Simulation summary

HSE06 gives the (010) surface of Y4CuIn (space group P21/m) (13.9 Å film) a work function of 2.70 eV.

HSEsol predicts that CaBe2Ge2-type SrPd2Sb2 (100) (13.9 Å thick film) has a work function of 4.20 eV.

PBEsol gives ordered MoSi0.5Ge1.5 (010) (space group Cm) (4.9 Å thick film) a work function of 4.72 eV.

MS1 predicts that the (010) facet of Fe2Co2Al7 intermetallic (space group C2/m) (3.7 Å thick film) (remark: doubtful) has a work function of 4.30 eV.

MS1 predicts that the (110) surface of Nb2Mo3 (space group P4/mmm) (9.0 Å film) has a work function of 4.36 eV.

PBEsol gives the (100) facet of FeCuAl intermetallic (space group P4/nmm) (4.4 Å thick film) a work function of 4.15 eV.

r2SCAN predicts that the (110) facet of HfVAu4 intermetallic (space group P4/mmm) (7.4 Å thick film) (remark: doubtful) has a work function of 4.49 eV.

r2SCAN predicts that the (001) facet of Au2Ag3In2 intermetallic (space group C2/m) (13.1 Å thick film) has a work function of 4.23 eV.

rMS-RPBEl gives the (110) surface of TaNbMo2 (space group P4/mmm) (9.0 Å film) a work function of 4.38 eV.

HSE06 predicts that the (10-10) surface of SrNiSi2 (space group R-3m) (5.6 Å film) (remark: doubtful) has a work function of 3.50 eV.

LDA predicts that the (001) facet of zirconium cobalt germanide Zr3CoGe2 (space group Pnma) (10.4 Å thick film) has a work function of 4.26 eV.

PBEsol predicts that a (100) film of TaW4Mo4 (about 10 Å thick (on the ordered crystal's own axes), with Nb for the outermost Mo) has a work function of 4.11 eV.

SOGGA predicts that an isolated sheet of plutonium chloride PuCl3 has a work function of 5.29 eV.

optB88-vdW predicts that a (10-10) film of ScRuIn (about 11 Å thick (on the ordered crystal's own axes), with Cd for the outermost In) has a work function of 4.27 eV.

r2SCAN+rVV10 gives the (010) surface of Zr3Ni2Si4 (space group C2/m) (7.8 Å film) a work function of 4.42 eV.

PBEsol gives the (10-10) facet of Ta3V3Rh2 intermetallic (space group R32) (4.0 Å thick film) a work function of 4.20 eV.

v2-sregTM predicts that the (010) facet of MgRh3In2 intermetallic (space group Cmmm) (20.1 Å thick film) has a work function of 4.45 eV.

r2SCAN predicts that the (0001) surface of AgAl (space group P63/m) (9.4 Å film) has a work function of 4.29 eV.

HSE06 gives the (10-10) surface of Sr2Mg6Sn3 (space group P-62m) (22.4 Å film) a work function of 3.37 eV.

PBEsol predicts that the (110) facet of Y3Co2Ni intermetallic (space group P4/mmm) (9.4 Å thick film) has a work function of 3.38 eV.

PBEsol predicts that a slab cut parallel to the (100) plane of TiCoPtGa intermetallic (t ≈ 10 Å, outermost Ga atoms replaced with Pb) has a work function of 4.26 eV.

HISS predicts that the (101) facet of Ru4RhAl5 intermetallic (space group P4/m) (10.8 Å thick film) has a work function of 4.23 eV.

r2SCAN predicts that the (101) facet of Ir2PdGa3 intermetallic (space group P4/mmm) (5.6 Å thick film) has a work function of 4.35 eV.

LDA gives the (010) surface of Mg3Ga2Al (space group Ibam) (7.1 Å film) a work function of 3.46 eV.